[r²SCAN+rVV10 with HSE06 band edges] I41/amd Mg2NF(001) on F-43m ZnSe(110): VBO (film − the substrate) = 0.36 eV, CBO (film − the substrate) = 1.69 eV
[r²SCAN+rVV10 with HSE06 band edges] SbI₃(01-12) (R-3)/MoS₂(0001) (R3m) interface: VBO (film − the substrate) = -0.48 eV, CBO (film − the substrate) = 0.30 eV
[r²SCAN+rVV10 with HSE06 band edges] GeO₂(100) (P4₂/mnm)/P(010) (Cmce) interface: VBO (film − the substrate) = -4.45 eV, CBO (film − the substrate) = -1.09 eV
[r²SCAN+rVV10 with HSE06 band edges] XeF₄(10-2) (P2₁/c)/CdCN₂(11-20) (R-3m) interface: VBO (film − the substrate) = -2.82 eV, CBO (film − the substrate) = -1.77 eV
[r²SCAN+rVV10 with HSE06 band edges] AlInAs₂(100) (P-4m2) [zincblende (110)]/ScAlO₃(100) (Pnma) interface: VBO (film − the substrate) = 4.23 eV, CBO (film − the substrate) = -0.91 eV
[r²SCAN+rVV10 with HSE06 band edges] R-3m Ba3As2O8(01-12) on R-3m CaCN2(11-20): VBO (film − the substrate) = -2.03 eV, CBO (film − the substrate) = -0.62 eV
[r²SCAN+rVV10 with HSE06 band edges] P42/mnm ZnF2(110) on P42/mnm GeO2(100): VBO (film − the substrate) = -0.76 eV, CBO (film − the substrate) = 1.64 eV
[r²SCAN+rVV10 with HSE06 band edges] Ga₂AsP(112) (P-4m2) [zincblende (110)]/ZnSnP₂(110) (I-42d) interface, coincidence cell 3 (remark: not checked against measurements): VBO (film − the substrate) = 0.17 eV, CBO (film − the substrate) = 0.22 eV